First-principles data

orthorhombic Nb3O7F (space group Cmmm)
functional: r2SCAN
ΔHf: -2.95 eV per atom

monoclinic InZr5S8 (space group Cm)
functional: r2SCAN
ΔHf: -1.67 eV per atom

hexagonal Ba3Sr3AgIn2 (space group P-62m)
functional: r2SCAN
ΔHf: -0.27 eV per atom

orthorhombic CaPd2Al3 (space group Cmcm)
functional: r2SCAN
ΔHf: -0.74 eV per atom

SrZrPt2 (space group P4/mmm)
functional: r2SCAN
ΔHf: -0.99 eV per atom

Cs2CrBr2Cl4 (space group Fmmm)
functional: r2SCAN+U+rVV10
ΔHf: -1.58 eV per atom

C36H38 (space group P-1)
functional: r2SCAN+rVV10
ΔHf: -0.02 eV per atom

orthorhombic K3PtHS2O6Cl2 (space group Cmc2_1)
functional: r2SCAN
ΔHf: -1.62 eV per atom

MnGa2TeS3 (space group P1)
functional: r2SCAN
ΔHf: -0.78 eV per atom

monoclinic La3ZnAl3 (space group C2/m)
functional: r2SCAN
ΔHf: -0.43 eV per atom

monoclinic NH4Li(H2PO4)2 (space group P2_1/c)
functional: r2SCAN+rVV10
ΔHf: -1.57 eV per atom

tetragonal HfCrGa5 (space group P4/mmm)
functional: r2SCAN
ΔHf: -0.23 eV per atom

Hg2Sb3I (space group C2/c)
functional: r2SCAN+rVV10
ΔHf: -0.12 eV per atom

Ca2CdIrO6 (space group R-3)
functional: r2SCAN
ΔHf: -1.91 eV per atom

MnScInS3 (space group Cmcm)
functional: r2SCAN
ΔHf: -1.32 eV per atom

tetragonal La2IrIn8 (space group P4/mmm)
functional: r2SCAN
ΔHf: -0.56 eV per atom

monoclinic lithium magnesium alanate (LiMgAl3H12) (space group P2_1/c)
functional: r2SCAN
ΔHf: -0.13 eV per atom

tetragonal La2Ni3InSi4 (space group P-4m2)
functional: r2SCAN
ΔHf: -0.69 eV per atom

Rb2Pd(NO2)2Cl2 (space group Cmce)
functional: r2SCAN
ΔHf: -1.02 eV per atom

trigonal Rh3ZnGa2 (space group P-3m1)
functional: r2SCAN
ΔHf: -0.72 eV per atom

orthorhombic Ag2Au7Al2 (space group Imm2)
functional: r2SCAN
ΔHf: -0.17 eV per atom

orthorhombic LuCoGe (space group Pnma)
functional: r2SCAN
ΔHf: -0.64 eV per atom

orthorhombic TaPt6Cu5 (space group Cmmm)
functional: r2SCAN
ΔHf: -0.38 eV per atom

monoclinic La6OsPt2Cl3 (space group C2/m)
functional: r2SCAN+rVV10
ΔHf: -1.49 eV per atom

rhombohedral Li4SmTm3Te8 (space group R-3m)
functional: r2SCAN+rVV10
ΔHf: -1.51 eV per atom

V4CrAl (space group C2/m)
functional: r2SCAN
ΔHf: -0.08 eV per atom

orthorhombic Ba(OH)At (space group Pnma)
functional: r2SCAN+rVV10
ΔHf: -2.00 eV per atom

La3Pd3Al8 (space group Immm)
functional: r2SCAN
ΔHf: -0.69 eV per atom

monoclinic Sr3AsP (space group C2/c)
functional: r2SCAN+rVV10
ΔHf: -1.21 eV per atom

tetragonal RuPt4 (space group I4/m)
functional: r2SCAN
ΔHf: 0.01 eV per atom

triclinic NbAsO4 (space group P-1)
functional: r2SCAN
ΔHf: -2.19 eV per atom

trigonal CuMn2O6 (space group P-31m)
functional: r2SCAN+U+rVV10
ΔHf: -1.25 eV per atom